Relaxed structures from a DFT study of Ta on Al's site in AlN (P63mc)

They can include metastable forms and reference structures, such as a clean host or a free molecule. Learned potentials proposed many of the starting structures, and made any amorphous part.

A periodic cell (Al79N80Ta, charge -1, net moment 3 μB), relaxed in HSE06:
160
Lattice="-12.4285 0 0 6.2142 -5.3817 9.9579 -1.5536 13.4542 0" pbc="T T T"
Al -12.423 1.795 0.005
Al -9.322 1.796 -0.001
Al -3.097 1.803 0.002
Al -7.772 4.492 0.001
Al -4.66 4.485 -0.001
Al -12.427 7.181 0.011
Al -10.881 9.867 0.015
Al -7.771 9.864 0.001
Al -4.663 9.863 0.002
Al -1.55 9.864 0.013
Al -12.427 12.56 0.001
Al -9.318 12.56 0.002
Al -3.113 12.561 0.001
N -10.873 -0.89 1.896
N -7.769 -0.9 1.906
N -4.659 -0.907 1.906
N -1.559 -0.891 1.898
N -9.325 1.797 1.904
N -6.22 1.801 1.902
N -3.096 1.805 1.911
N 0.003 1.798 1.906
N -10.875 4.479 1.891
N -7.77 4.49 1.901
N -4.66 4.485 1.898
N -1.55 4.484 1.894
N -9.318 7.176 1.893
N -6.216 7.176 1.896
N -3.112 7.171 1.889
N 0.001 7.182 1.918
N -10.885 9.862 1.923
N -7.769 9.859 1.905
N -4.663 9.865 1.896
N -1.549 9.865 1.919
Al -10.874 0.902 2.493
Al -7.767 0.899 2.482
Al -4.66 0.898 2.466
Al -1.554 0.904 2.492
Al -9.32 3.588 2.488
Al -6.215 3.587 2.485
Al -3.105 3.593 2.492
Al -0.001 3.592 2.494
Al -10.864 6.271 2.475
Al -7.767 6.281 2.49
Al -4.666 6.277 2.486
Al -1.563 6.274 2.481
Al -9.319 8.965 2.492
Al -6.214 8.968 2.493
Al -3.117 8.963 2.481
Al -0.003 8.969 2.536
Al -10.876 11.667 2.491
Al -7.766 11.657 2.486
Al -4.663 11.658 2.492
Al -1.555 11.676 2.476
N -9.324 -1.781 4.384
N -6.215 -1.798 4.391
N -3.103 -1.798 4.395
N -0.004 -1.757 4.355
N -7.766 0.897 4.385
N -4.661 0.896 4.381
N -1.557 0.911 4.389
N 1.553 0.906 4.394
N -9.314 3.582 4.386
N -6.216 3.588 4.387
N -3.113 3.594 4.39
N -0.003 3.597 4.395
N -7.767 6.277 4.39
N -4.672 6.275 4.376
N -1.575 6.266 4.361
N 1.581 6.259 4.354
N -9.314 8.962 4.384
N -6.213 8.966 4.39
N -3.128 8.96 4.362
N -0.008 8.966 4.479
Al 0.003 7.102 4.947
Al -1.615 9.909 4.95
Al -7.765 -0.894 4.98
Al -4.659 -0.898 4.976
Al -1.558 -0.881 4.981
Al 1.549 -0.892 4.98
Al -9.315 1.791 4.978
Al -6.212 1.793 4.971
Al -3.114 1.802 4.976
Al -0.003 1.802 4.983
Al -7.766 4.483 4.979
Al -4.665 4.488 4.979
Al -1.563 4.491 5.001
Al 1.563 4.477 4.982
Al -9.323 7.172 4.981
Al -6.214 7.174 4.983
Al -3.114 7.173 4.976
Al -7.763 9.862 4.984
Al -4.659 9.859 5
Al 1.585 9.886 4.992
N -0.219 -3.367 6.784
N 0.073 6.87 6.781
N -6.186 -3.592 6.88
N -3.114 -3.604 6.892
N 3.245 -3.506 6.859
N -7.746 -0.874 6.879
N -4.658 -0.897 6.878
N 1.559 -0.876 6.881
N -1.59 -0.827 6.876
N -6.21 1.796 6.876
N -3.126 1.811 6.879
N -0.003 1.806 6.882
N 3.123 1.781 6.88
N 1.593 4.42 6.878
N -7.764 4.478 6.883
N -4.679 4.476 6.88
N -1.581 4.48 6.894
N -3.177 7.136 6.852
N -9.309 7.17 6.884
N -6.229 7.168 6.884
Ta -0.136 8.885 7.266
Al -6.208 -1.799 7.462
Al -3.098 -1.805 7.46
Al 3.129 -1.764 7.476
Al -0.04 -1.699 7.476
Al -7.753 0.9 7.471
Al -4.661 0.895 7.466
Al -1.572 0.936 7.468
Al 1.555 0.913 7.466
Al -6.214 3.582 7.472
Al -3.121 3.6 7.473
Al -0.01 3.608 7.464
Al 3.128 3.561 7.476
Al 1.609 6.198 7.478
Al -7.765 6.272 7.475
Al -4.685 6.264 7.472
Al -1.565 6.337 7.481
Al -3.056 8.935 7.479
Al -6.201 8.964 7.473
Al 3.141 8.975 7.479
N -4.662 -4.486 9.375
N -1.568 -4.483 9.393
N 4.675 -4.483 9.377
N -6.212 -1.795 9.365
N -3.106 -1.79 9.367
N -0.005 -1.776 9.373
N 3.115 -1.777 9.373
N -4.665 0.898 9.372
N -1.558 0.908 9.37
N 1.553 0.902 9.367
N 4.668 0.902 9.374
N -6.216 3.587 9.375
N -3.119 3.589 9.379
N -0.001 3.589 9.368
N 3.114 3.584 9.378
N -7.769 6.274 9.379
N -4.667 6.273 9.378
N -1.561 6.264 9.394
N 1.561 6.268 9.372
N 1.579 -4.469 9.453
Al 0.007 -3.594 9.94
Al -4.659 -0.9 9.95
Al -0.005 7.186 9.942
Al 4.668 -0.895 9.957
Al -3.11 1.798 9.957
Al -0.001 1.799 9.954
Al 3.107 1.79 9.956

A periodic cell (Al79N80Ta, net moment 2 μB), relaxed in HSE06:
160
Lattice="-12.4285 0 0 6.2142 -5.3817 9.9579 -1.5536 13.4542 0" pbc="T T T"
Al -6.211 1.797 0.009
Al -3.11 1.798 0.008
Al -10.875 4.485 0.003
Al -7.761 4.486 0.005
Al -1.559 4.489 0.006
Al -12.429 7.173 0.001
Al -9.322 7.171 0.001
Al -6.212 7.182 0.017
Al -3.109 7.174 0.002
Al -10.876 9.86 0.004
Al -7.764 9.864 0.016
Al -4.665 9.866 0.017
Al -1.553 9.86 0.004
Al -9.324 12.557 0.003
Al -6.214 12.56 0.001
Al -3.105 12.558 0.002
N -10.875 -0.9 1.894
N -7.771 -0.895 1.899
N -4.66 -0.892 1.897
N -1.55 -0.895 1.899
N -9.321 1.796 1.892
N -6.212 1.795 1.907
N -3.108 1.794 1.905
N -0.001 1.797 1.893
N -10.875 4.486 1.902
N -7.765 4.481 1.901
N -4.66 4.48 1.898
N -1.556 4.486 1.904
N -9.325 7.171 1.897
N -6.213 7.183 1.929
N -3.104 7.172 1.898
N 0 7.173 1.901
N -10.877 9.865 1.899
N -7.761 9.863 1.927
N -4.667 9.864 1.928
N -1.551 9.864 1.899
Al -10.876 0.897 2.475
Al -7.772 0.901 2.485
Al -4.66 0.899 2.494
Al -1.549 0.901 2.485
Al -9.323 3.584 2.485
Al -6.213 3.587 2.494
Al -3.106 3.586 2.492
Al 0 3.586 2.487
Al -10.877 6.277 2.493
Al -7.777 6.272 2.484
Al -4.651 6.271 2.484
Al -1.552 6.277 2.494
Al -9.33 8.963 2.483
Al -6.214 8.97 2.537
Al -3.098 8.963 2.483
Al 0 8.966 2.489
Al -10.878 11.661 2.485
Al -7.769 11.673 2.482
Al -4.659 11.673 2.483
Al -1.55 11.661 2.486
N -9.322 -1.793 4.388
N -6.219 -1.769 4.373
N -3.102 -1.769 4.374
N 0 -1.795 4.389
N -7.773 0.906 4.385
N -4.659 0.899 4.395
N -1.548 0.904 4.385
N 1.551 0.897 4.382
N -9.329 3.584 4.385
N -6.214 3.589 4.394
N -3.101 3.582 4.39
N 0.001 3.59 4.389
N -7.786 6.262 4.375
N -4.642 6.261 4.375
N -1.552 6.277 4.396
N 1.552 6.279 4.394
N -9.341 8.961 4.373
N -3.087 8.96 4.373
N 0 8.965 4.385
N -6.214 8.969 4.503
Al -7.776 -0.883 4.977
Al -4.661 -0.897 4.979
Al -1.545 -0.883 4.978
Al 1.552 -0.894 4.977
Al -9.329 1.794 4.976
Al -6.216 1.792 4.979
Al -3.102 1.791 4.981
Al 0.004 1.798 4.977
Al -7.777 4.471 4.98
Al -4.652 4.471 4.982
Al -1.551 4.483 4.981
Al 1.552 4.485 4.979
Al -6.214 7.101 4.953
Al -9.321 7.175 4.981
Al -3.107 7.174 4.981
Al 0 7.175 4.982
Al -7.83 9.904 4.952
Al -4.598 9.904 4.952
Al -1.544 9.866 4.977
Al 1.543 9.867 4.977
N -6.402 -3.476 6.833
N -2.917 -3.476 6.833
N -6.214 6.948 6.833
N 0.032 -3.585 6.875
N 3.075 -3.583 6.875
N -7.793 -0.86 6.875
N -4.66 -0.903 6.883
N -1.527 -0.861 6.878
N 1.552 -0.89 6.878
N -6.215 1.787 6.879
N -3.098 1.783 6.884
N 0.007 1.807 6.88
N 3.093 1.794 6.879
N -7.789 4.441 6.879
N -4.639 4.441 6.881
N -1.551 4.482 6.884
N 1.552 4.488 6.882
N -9.316 7.178 6.886
N -3.111 7.176 6.886
N 0 7.173 6.886
Ta -6.214 8.967 7.154
Al 0.006 -1.791 7.466
Al 3.102 -1.788 7.465
Al -6.252 -1.738 7.485
Al -3.069 -1.738 7.485
Al -7.78 0.915 7.47
Al -4.66 0.898 7.468
Al -1.537 0.913 7.476
Al 1.548 0.897 7.472
Al -6.214 3.578 7.467
Al -3.093 3.569 7.477
Al 0.003 3.593 7.475
Al 3.09 3.575 7.476
Al -7.795 6.217 7.486
Al -4.633 6.216 7.486
Al -1.552 6.273 7.475
Al 1.552 6.276 7.474
Al -3.047 8.974 7.487
Al 0 8.968 7.475
Al 3.048 8.976 7.487
N -4.661 -4.485 9.369
N -1.544 -4.485 9.376
N 1.553 -4.484 9.374
N 4.65 -4.484 9.376
N -6.22 -1.782 9.375
N -3.102 -1.782 9.375
N 0.001 -1.795 9.368
N 3.106 -1.792 9.368
N -4.661 0.897 9.367
N -1.546 0.902 9.38
N 1.549 0.899 9.377
N 4.657 0.901 9.37
N -6.215 3.584 9.368
N -3.101 3.585 9.38
N 0.001 3.59 9.379
N 3.099 3.587 9.38
N -7.773 6.269 9.374
N -4.655 6.268 9.375
N -1.553 6.274 9.377
N 1.553 6.276 9.377
Al -6.206 -3.59 9.941
Al -3.115 -3.591 9.94
Al -6.214 7.183 9.941
Al 1.553 -0.899 9.957

A periodic cell (Al79N80Ta, charge +1, net moment 1 μB), relaxed in HSE06:
160
Lattice="-12.4285 0 0 6.2142 -5.3817 9.9579 -1.5536 13.4542 0" pbc="T T T"
Al -12.418 1.799 0.008
Al -9.321 1.798 0.005
Al -3.084 1.8 0.01
Al -10.873 4.483 0.001
Al -7.771 4.487 0.004
Al -4.661 4.489 0.006
Al -1.544 4.489 0.008
Al -12.427 7.181 0.016
Al -9.321 7.172 0.003
Al -6.215 7.172 0.001
Al -3.109 7.172 0.002
Al -10.878 9.866 0.015
Al -7.768 9.857 0.006
Al -4.662 9.855 0.004
Al -1.552 9.865 0.013
Al -6.207 12.537 0.009
Al -12.429 12.56 0
Al -9.322 12.558 0.005
Al -3.107 12.557 0.002
N -10.875 -0.892 1.898
N -7.763 -0.893 1.899
N -4.66 -0.896 1.897
N -1.558 -0.894 1.896
N -9.318 1.793 1.9
N -6.209 1.794 1.891
N -3.108 1.794 1.896
N 0.001 1.794 1.903
N -10.873 4.479 1.9
N -7.766 4.483 1.901
N -4.661 4.484 1.901
N -1.553 4.48 1.902
N -9.318 7.172 1.902
N -6.215 7.174 1.901
N -3.112 7.172 1.899
N 0 7.18 1.933
N -10.879 9.866 1.931
N -7.765 9.867 1.901
N -4.663 9.868 1.899
N -1.549 9.864 1.928
Al -10.872 0.902 2.491
Al -7.763 0.902 2.488
Al -4.661 0.898 2.491
Al -1.554 0.9 2.491
Al -9.318 3.585 2.49
Al -6.213 3.587 2.491
Al -3.111 3.587 2.491
Al 0.001 3.586 2.492
Al -10.864 6.268 2.482
Al -7.764 6.275 2.492
Al -4.665 6.276 2.492
Al -1.566 6.27 2.482
Al -9.31 8.963 2.481
Al -6.213 8.966 2.488
Al -3.118 8.963 2.481
Al 0 8.97 2.515
Al -10.873 11.677 2.48
Al -7.767 11.661 2.49
Al -4.661 11.661 2.49
Al -1.555 11.674 2.48
N -9.315 -1.77 4.379
N -6.212 -1.791 4.39
N -3.108 -1.792 4.389
N -0.003 -1.773 4.377
N -7.762 0.906 4.387
N -4.663 0.898 4.388
N -1.558 0.904 4.388
N 1.555 0.902 4.392
N -9.316 3.584 4.39
N -6.215 3.589 4.39
N -3.116 3.583 4.388
N -0.002 3.588 4.392
N -7.769 6.277 4.394
N -4.666 6.276 4.393
N -1.571 6.263 4.381
N 1.566 6.264 4.383
N -9.304 8.965 4.382
N -6.214 8.966 4.386
N -3.123 8.961 4.378
N 0.002 8.969 4.496
Al -0.003 7.109 4.917
Al -1.607 9.899 4.931
Al 1.609 9.902 4.916
Al -7.755 -0.879 4.976
Al -4.66 -0.892 4.981
Al -1.562 -0.884 4.975
Al 1.554 -0.887 4.974
Al -9.316 1.794 4.98
Al -6.211 1.8 4.983
Al -3.113 1.794 4.982
Al -0.002 1.793 4.978
Al -7.766 4.482 4.981
Al -4.665 4.483 4.982
Al -1.564 4.466 4.977
Al 1.56 4.466 4.976
Al -9.318 7.172 4.974
Al -6.216 7.174 4.98
Al -3.117 7.171 4.975
Al -7.753 9.871 4.973
Al -4.671 9.868 4.973
N -0.103 -3.529 6.835
N 3.227 -3.486 6.846
N -0.031 7.022 6.844
N -6.191 -3.578 6.873
N -3.124 -3.582 6.873
N -7.744 -0.865 6.878
N -4.659 -0.89 6.88
N -1.568 -0.878 6.873
N 1.552 -0.898 6.879
N -6.208 1.806 6.884
N -3.117 1.791 6.883
N -0.003 1.787 6.878
N 3.113 1.787 6.883
N -1.572 4.449 6.879
N -7.77 4.485 6.885
N -4.664 4.487 6.885
N 1.561 4.453 6.877
N -9.336 7.183 6.882
N -6.221 7.177 6.884
N -3.112 7.177 6.882
Ta 0.06 8.94 7.277
Al -6.204 -1.784 7.47
Al -3.111 -1.787 7.467
Al -0.027 -1.747 7.477
Al 3.138 -1.705 7.487
Al -7.752 0.917 7.477
Al -4.665 0.899 7.476
Al -1.563 0.907 7.47
Al 1.551 0.905 7.468
Al -6.214 3.593 7.478
Al -3.126 3.572 7.477
Al -0.005 3.573 7.469
Al 3.117 3.573 7.475
Al -1.614 6.21 7.487
Al 1.586 6.215 7.479
Al -7.767 6.274 7.473
Al -4.673 6.275 7.474
Al -9.251 8.97 7.48
Al -6.21 8.971 7.471
Al -3.157 8.971 7.478
N -4.657 -4.483 9.369
N -1.552 -4.485 9.366
N 1.568 -4.491 9.352
N 4.671 -4.482 9.365
N -6.212 -1.794 9.369
N -3.105 -1.794 9.367
N 0.001 -1.792 9.365
N 3.112 -1.788 9.372
N -4.665 0.898 9.38
N -1.555 0.897 9.37
N 1.553 0.896 9.367
N 4.666 0.901 9.38
N -6.215 3.59 9.384
N -3.113 3.588 9.381
N -0.001 3.585 9.368
N 3.111 3.587 9.378
N -7.77 6.277 9.375
N -4.661 6.277 9.377
N -1.555 6.273 9.372
N 1.556 6.27 9.364
Al -0.005 -3.581 9.953

A periodic cell (Al79N80Ta, charge +2), relaxed in HSE06:
160
Lattice="-12.4285 0 0 6.2142 -5.3817 9.9579 -1.5536 13.4542 0" pbc="T T T"
Al -12.482 1.827 0.032
Al -9.269 1.826 0.031
Al -6.203 1.799 0.007
Al -3.118 1.8 0.007
Al -10.876 4.494 0.01
Al -7.757 4.492 0.006
Al -4.66 4.485 0.003
Al -1.564 4.494 0.007
Al -12.429 7.173 0.002
Al -9.322 7.173 0.001
Al -6.212 7.177 0.011
Al -3.107 7.173 0.002
Al -10.874 9.852 0.004
Al -7.767 9.865 0.009
Al -4.662 9.866 0.01
Al -1.555 9.853 0.004
Al -12.429 12.497 0.03
Al -9.316 12.554 0.007
Al -6.214 12.559 0.001
Al -3.113 12.555 0.008
N -10.875 -0.891 1.897
N -7.773 -0.893 1.899
N -4.66 -0.892 1.9
N -1.548 -0.893 1.899
N -9.327 1.791 1.898
N -6.217 1.792 1.9
N -3.103 1.792 1.9
N 0.005 1.793 1.898
N -10.876 4.481 1.9
N -7.771 4.478 1.901
N -4.659 4.478 1.901
N -1.55 4.481 1.901
N -9.326 7.172 1.901
N -6.214 7.175 1.927
N -3.102 7.172 1.903
N 0.001 7.174 1.9
N -10.878 9.871 1.899
N -7.768 9.867 1.924
N -4.66 9.867 1.925
N -1.55 9.871 1.899
Al -10.876 0.898 2.506
Al -7.766 0.898 2.497
Al -4.66 0.902 2.491
Al -1.555 0.898 2.498
Al -9.326 3.591 2.498
Al -6.213 3.586 2.49
Al -3.104 3.585 2.491
Al 0.001 3.593 2.501
Al -10.88 6.276 2.491
Al -7.779 6.269 2.479
Al -4.649 6.268 2.478
Al -1.549 6.275 2.49
Al -9.333 8.963 2.477
Al -6.214 8.969 2.485
Al -3.095 8.963 2.478
Al 0 8.966 2.487
Al -10.873 11.66 2.495
Al -7.769 11.674 2.478
Al -4.659 11.674 2.479
Al -1.556 11.66 2.496
N -9.324 -1.791 4.39
N -6.218 -1.779 4.386
N -3.103 -1.779 4.387
N 0.002 -1.792 4.39
N -7.772 0.903 4.39
N -4.66 0.901 4.391
N -1.549 0.902 4.391
N 1.552 0.898 4.393
N -9.327 3.584 4.392
N -6.215 3.587 4.39
N -3.102 3.584 4.39
N 0.001 3.587 4.394
N -7.779 6.268 4.388
N -4.65 6.268 4.388
N -1.551 6.275 4.392
N 1.551 6.275 4.392
N -9.334 8.965 4.385
N -3.095 8.965 4.386
N 0 8.966 4.386
N -6.214 8.97 4.45
Al -6.214 7.13 4.889
Al -7.806 9.889 4.889
Al -4.623 9.889 4.889
Al -7.78 -0.884 4.973
Al -4.661 -0.884 4.968
Al -1.541 -0.883 4.975
Al 1.553 -0.892 4.984
Al -9.326 1.795 4.986
Al -6.216 1.794 4.978
Al -3.103 1.794 4.98
Al 0.002 1.798 4.988
Al -7.773 4.467 4.973
Al -4.655 4.467 4.971
Al -1.551 4.48 4.982
Al 1.55 4.482 4.984
Al -9.332 7.168 4.968
Al -3.096 7.168 4.967
Al 0 7.173 4.977
Al -1.541 9.871 4.969
Al 1.54 9.871 4.969
N -6.267 -3.557 6.853
N -3.054 -3.557 6.854
N 0.012 -3.579 6.872
N 3.095 -3.579 6.872
N -7.781 -0.885 6.874
N -4.66 -0.902 6.876
N -1.539 -0.884 6.877
N 1.553 -0.892 6.882
N -6.216 1.787 6.878
N -3.102 1.786 6.882
N 0.004 1.799 6.887
N 3.101 1.793 6.884
N -7.772 4.464 6.877
N -4.656 4.463 6.876
N -1.552 4.482 6.885
N 1.553 4.485 6.886
N -6.214 7.113 6.854
N -9.319 7.177 6.878
N -3.109 7.176 6.878
N 0 7.179 6.881
Ta -6.214 8.969 7.397
Al 0.01 -1.785 7.472
Al 3.097 -1.784 7.471
Al -6.238 -1.714 7.478
Al -3.083 -1.715 7.479
Al -7.777 0.91 7.471
Al -4.66 0.909 7.468
Al -1.542 0.911 7.476
Al 1.551 0.9 7.478
Al -6.215 3.573 7.469
Al -3.096 3.574 7.472
Al 0.002 3.588 7.479
Al 3.095 3.576 7.475
Al -7.824 6.217 7.478
Al -4.604 6.216 7.477
Al -1.541 6.268 7.471
Al 1.541 6.27 7.472
Al -3.03 8.951 7.477
Al 0 8.97 7.468
Al 3.03 8.952 7.478
N -4.661 -4.484 9.339
N -1.554 -4.484 9.361
N 1.554 -4.485 9.365
N 4.661 -4.484 9.361
N -6.215 -1.793 9.361
N -3.107 -1.794 9.362
N -0.001 -1.796 9.369
N 3.108 -1.795 9.368
N -4.661 0.894 9.366
N -1.551 0.898 9.377
N 1.551 0.897 9.38
N 4.661 0.898 9.368
N -6.214 3.587 9.367
N -3.105 3.588 9.375
N 0 3.59 9.385
N 3.104 3.589 9.377
N -7.767 6.279 9.361
N -4.662 6.278 9.361
N -1.556 6.279 9.373
N 1.555 6.279 9.374

A periodic cell (Al79N80Ta, charge +2), relaxed in HSE06:
160
Lattice="-12.4285 0 0 6.2142 -5.3817 9.9579 -1.5536 13.4542 0" pbc="T T T"
Al -12.416 1.798 0.006
Al -9.331 1.799 0.006
Al -6.266 1.826 0.031
Al -3.054 1.825 0.03
Al -10.874 4.484 0.002
Al -7.777 4.494 0.007
Al -4.661 4.494 0.009
Al -1.542 4.492 0.006
Al -12.426 7.176 0.01
Al -9.321 7.173 0.002
Al -6.214 7.173 0.001
Al -3.107 7.173 0
Al -10.875 9.865 0.009
Al -7.768 9.852 0.004
Al -4.659 9.852 0.003
Al -1.552 9.865 0.008
Al -6.213 12.496 0.029
Al -12.428 12.559 0
Al -9.326 12.554 0.007
Al -3.101 12.554 0.007
N -10.874 -0.893 1.899
N -7.761 -0.893 1.899
N -4.66 -0.892 1.897
N -1.558 -0.893 1.898
N -9.317 1.791 1.899
N -6.208 1.792 1.897
N -3.111 1.791 1.897
N -0.001 1.791 1.9
N -10.872 4.478 1.901
N -7.763 4.48 1.9
N -4.66 4.481 1.899
N -1.556 4.477 1.9
N -9.316 7.172 1.902
N -6.213 7.174 1.899
N -3.111 7.172 1.901
N 0.001 7.174 1.926
N -10.874 9.867 1.924
N -7.763 9.871 1.899
N -4.663 9.871 1.898
N -1.553 9.867 1.923
Al -10.873 0.902 2.49
Al -7.769 0.898 2.498
Al -4.661 0.898 2.505
Al -1.55 0.898 2.496
Al -9.317 3.585 2.491
Al -6.213 3.593 2.5
Al -3.111 3.591 2.498
Al 0.002 3.585 2.49
Al -10.862 6.267 2.478
Al -7.762 6.275 2.49
Al -4.664 6.276 2.49
Al -1.564 6.269 2.479
Al -9.308 8.963 2.477
Al -6.213 8.966 2.486
Al -3.118 8.963 2.477
Al 0.001 8.969 2.484
Al -10.872 11.674 2.479
Al -7.769 11.66 2.495
Al -4.657 11.66 2.494
Al -1.554 11.674 2.478
N -9.316 -1.779 4.386
N -6.211 -1.792 4.39
N -3.109 -1.791 4.389
N -0.003 -1.779 4.385
N -7.762 0.902 4.391
N -4.661 0.898 4.392
N -1.557 0.903 4.389
N 1.556 0.901 4.39
N -9.315 3.584 4.39
N -6.212 3.586 4.393
N -3.112 3.584 4.391
N 0 3.587 4.39
N -7.764 6.274 4.391
N -4.662 6.275 4.391
N -1.564 6.268 4.387
N 1.565 6.268 4.387
N -9.308 8.965 4.385
N -6.213 8.966 4.386
N -3.119 8.965 4.385
N 0.001 8.97 4.45
Al 0.001 7.13 4.888
Al -1.591 9.889 4.888
Al 1.592 9.889 4.888
Al -7.754 -0.884 4.974
Al -4.66 -0.892 4.984
Al -1.565 -0.884 4.972
Al 1.555 -0.885 4.967
Al -9.316 1.794 4.979
Al -6.211 1.798 4.988
Al -3.111 1.794 4.985
Al 0 1.793 4.977
Al -7.764 4.48 4.981
Al -4.663 4.482 4.983
Al -1.558 4.467 4.973
Al 1.56 4.466 4.97
Al -9.31 7.167 4.967
Al -6.213 7.173 4.976
Al -3.117 7.168 4.968
Al -7.754 9.87 4.969
Al -4.673 9.871 4.969
N -6.201 -3.579 6.871
N -3.118 -3.579 6.871
N -0.052 -3.557 6.853
N 3.162 -3.558 6.853
N -7.752 -0.885 6.876
N -4.66 -0.892 6.881
N -1.566 -0.886 6.873
N 1.555 -0.903 6.875
N -6.209 1.799 6.886
N -3.112 1.793 6.883
N -0.001 1.786 6.877
N 3.113 1.786 6.881
N -7.766 4.482 6.884
N -4.66 4.485 6.885
N -1.557 4.464 6.876
N 1.559 4.463 6.875
N 0.001 7.113 6.853
N -9.322 7.176 6.877
N -6.213 7.178 6.881
N -3.104 7.177 6.878
Ta 0.001 8.969 7.396
Al -6.203 -1.786 7.471
Al -3.116 -1.785 7.471
Al -0.023 -1.715 7.478
Al 3.132 -1.715 7.478
Al -7.755 0.91 7.475
Al -4.662 0.899 7.477
Al -1.562 0.909 7.47
Al 1.555 0.909 7.468
Al -6.212 3.588 7.478
Al -3.118 3.576 7.474
Al 0.001 3.573 7.469
Al 3.119 3.573 7.472
Al -1.609 6.217 7.477
Al 1.611 6.216 7.476
Al -7.755 6.268 7.471
Al -4.672 6.27 7.472
Al -9.244 8.95 7.477
Al -6.213 8.97 7.467
Al -3.183 8.951 7.477
N 1.554 -4.484 9.338
N -4.66 -4.485 9.365
N -1.552 -4.484 9.36
N 4.661 -4.484 9.36
N -6.214 -1.796 9.369
N -3.105 -1.795 9.368
N 0.001 -1.794 9.36
N 3.108 -1.794 9.361
N -4.662 0.897 9.379
N -1.553 0.897 9.368
N 1.554 0.894 9.365
N 4.664 0.898 9.376
N -6.213 3.589 9.384
N -3.109 3.589 9.376
N 0.001 3.587 9.367
N 3.11 3.587 9.374
N -7.769 6.278 9.372
N -4.658 6.279 9.373
N -1.552 6.279 9.361
N 1.554 6.278 9.36

A periodic cell (Al79N80Ta, charge +1, net moment 1 μB), relaxed in HSE06:
160
Lattice="-12.4285 0 0 6.2142 -5.3817 9.9579 -1.5536 13.4542 0" pbc="T T T"
Al -12.451 1.802 0.01
Al -6.213 1.797 0.004
Al -3.117 1.8 0.006
Al -10.875 4.489 0.005
Al -7.763 4.484 0.002
Al -4.663 4.483 -0.001
Al -1.562 4.492 0.008
Al -12.428 7.173 0.001
Al -9.321 7.172 0.001
Al -6.212 7.179 0.014
Al -3.107 7.174 0.002
Al -10.874 9.857 0.005
Al -7.763 9.865 0.013
Al -4.662 9.866 0.013
Al -1.552 9.856 0.003
Al -12.435 12.537 0.008
Al -9.32 12.557 0.003
Al -6.213 12.561 -0.001
Al -3.106 12.558 0.001
N -10.875 -0.896 1.896
N -7.771 -0.893 1.898
N -4.659 -0.892 1.897
N -1.548 -0.894 1.895
N -9.326 1.793 1.889
N -6.215 1.793 1.9
N -3.106 1.793 1.9
N 0.001 1.796 1.896
N -10.875 4.484 1.9
N -7.768 4.479 1.899
N -4.659 4.478 1.898
N -1.553 4.484 1.903
N -9.324 7.172 1.9
N -6.213 7.18 1.931
N -3.102 7.172 1.899
N 0.002 7.174 1.9
N -10.877 9.868 1.9
N -7.762 9.865 1.929
N -4.664 9.865 1.927
N -1.55 9.868 1.898
Al -10.876 0.898 2.49
Al -7.771 0.902 2.487
Al -4.66 0.902 2.49
Al -1.552 0.9 2.491
Al -9.325 3.585 2.487
Al -6.213 3.586 2.489
Al -3.104 3.586 2.491
Al 0.001 3.59 2.493
Al -10.877 6.276 2.491
Al -7.777 6.269 2.48
Al -4.647 6.268 2.479
Al -1.549 6.276 2.491
Al -9.332 8.964 2.479
Al -6.213 8.97 2.513
Al -3.096 8.963 2.48
Al 0 8.966 2.487
Al -10.875 11.662 2.488
Al -7.769 11.677 2.478
Al -4.658 11.674 2.48
Al -1.553 11.661 2.49
N -9.323 -1.79 4.388
N -6.22 -1.77 4.378
N -3.103 -1.773 4.377
N 0.001 -1.793 4.388
N -7.773 0.907 4.385
N -4.659 0.902 4.391
N -1.548 0.903 4.387
N 1.552 0.898 4.387
N -9.327 3.584 4.386
N -6.212 3.588 4.39
N -3.098 3.583 4.389
N 0.003 3.589 4.391
N -7.78 6.264 4.382
N -4.642 6.262 4.379
N -1.548 6.276 4.393
N 1.555 6.278 4.393
N -9.338 8.965 4.381
N -3.091 8.961 4.377
N 0 8.966 4.385
N -6.216 8.968 4.495
Al -6.211 7.109 4.915
Al -7.822 9.902 4.914
Al -4.606 9.898 4.93
Al -7.78 -0.879 4.973
Al -4.659 -0.887 4.973
Al -1.544 -0.884 4.976
Al 1.551 -0.892 4.979
Al -9.328 1.795 4.98
Al -6.215 1.793 4.977
Al -3.101 1.793 4.979
Al 0.003 1.799 4.982
Al -7.774 4.466 4.974
Al -4.65 4.466 4.976
Al -1.548 4.482 4.981
Al 1.553 4.484 4.98
Al -9.323 7.173 4.973
Al -3.097 7.17 4.974
Al 0.003 7.175 4.979
Al -1.543 9.868 4.972
Al 1.539 9.872 4.971
N -6.332 -3.486 6.844
N -3.002 -3.53 6.834
N -6.182 7.022 6.842
N 0.017 -3.583 6.871
N 3.085 -3.577 6.872
N -7.79 -0.866 6.873
N -4.657 -0.899 6.878
N -1.537 -0.877 6.875
N 1.55 -0.89 6.879
N -6.213 1.787 6.877
N -3.097 1.785 6.882
N 0.005 1.803 6.883
N 3.097 1.797 6.881
N -4.642 4.448 6.878
N -7.775 4.454 6.876
N -1.548 4.483 6.884
N 1.557 4.49 6.883
N -9.305 7.184 6.88
N -3.101 7.175 6.881
N 0.007 7.178 6.883
Ta -6.273 8.94 7.276
Al 0.005 -1.79 7.467
Al 3.098 -1.782 7.468
Al -6.244 -1.705 7.486
Al -3.079 -1.748 7.476
Al -7.779 0.917 7.47
Al -4.655 0.904 7.467
Al -1.54 0.907 7.475
Al 1.549 0.9 7.474
Al -6.209 3.574 7.468
Al -3.088 3.57 7.475
Al 0.005 3.591 7.477
Al 3.095 3.578 7.475
Al -7.799 6.216 7.478
Al -4.599 6.209 7.486
Al -1.54 6.273 7.473
Al 1.553 6.276 7.473
Al -3.056 8.969 7.477
Al -0.003 8.971 7.47
Al 3.038 8.971 7.479
N -4.675 -4.49 9.352
N -1.555 -4.486 9.365
N 1.551 -4.483 9.368
N 4.651 -4.481 9.364
N -6.219 -1.787 9.371
N -3.108 -1.792 9.365
N -0.001 -1.796 9.366
N 3.106 -1.792 9.367
N -4.66 0.896 9.366
N -1.548 0.898 9.379
N 1.55 0.898 9.378
N 4.66 0.9 9.369
N -6.212 3.586 9.367
N -3.1 3.587 9.379
N 0.002 3.59 9.382
N 3.103 3.588 9.377
N -7.769 6.27 9.363
N -4.659 6.273 9.371
N -1.553 6.277 9.375
N 1.556 6.278 9.374
Al -3.102 -3.582 9.952
